Calculated properties

[r2SCAN + Landauer transport] W-decorated (101̄1)[12̄10] symmetric tilt grain boundary in hcp Ru, Ru-site substitution, solute areal density 1.52 nm⁻² (remark: this method missed its lab check on pure metals' clean boundaries; may not be converged): ΔRA relative to the clean boundary = 0.042 fΩ m², resistance-area product = 0.327 fΩ m², mean electron reflection probability = 34.7 %, Landauer conductance divided by cross-sectional area = 1.061 ×10¹⁵ S/m²